Calculated properties

Ca₂Pd₂CoNiP₄ (space group C222, No. 21)
functional: GGA-PBEsol
density of states within about 0.4 eV of the Fermi level: 0.535 states/eV per atom
spin polarisation near the Fermi level: -15.53 %
shear modulus (Hill average): 62.61 GPa
Young's modulus (Hill average): 161.6 GPa
highest zone-centre vibration of the computed cell: 411.0 cm⁻¹
largest spin moment on one atom: 0.788 μB